Simulation summary

ordered Si0.5Ge0.25Sn0.25 (space group P3m1, no. 156), +3% biaxial strain in the (0001) plane / r2SCAN / minimum optical phonon frequency ω_min at the Γ point (imaginary modes negative): 62.54 cm^-1
ordered Hf0.25Zr0.75Se2 (space group R-3m, no. 166) / PBEsol / cell volume per atom: 21 A^3/atom
CsCl-type HfCo / PBEsol / highest spin moment of any atom: 0.740 μB
RbNaTa2O6 (space group P4/mmm) / PBEsol / cell volume per atom: 13 A^3/atom
La2PN (space group P4/mmm, no. 123), on the lattice of Y2PN / PBE / bulk modulus B_0: 172 GPa
GaTe, nanosheet / MS2 / hole eff. mass (directional harmonic avg.): 2.227 m0
Cd2Hg2STe3 (space group Pm, no. 6) / PET-OMAD-S+D3(BJ) (machine-learned potential) / cell volume per atom: 31 A^3/atom
RuRh (space group R-3m, no. 166) / SCAN / density of states within about 0.2 eV of the Fermi energy: 0.993 states/eV per atom / mean carrier speed at the Fermi energy: 5.827 10⁵ m/s